compound & space group & system & functional & result \\
\hline
Na4BrCl3 & Pm-3m & - & DFT-PBE & V/N 24.1 A^3/atom \\
4H-tin(IV) sulfide & - & 2D form, 3 layers thick & DFT (LDA) & energy of cleavage 0.17 J/m² \\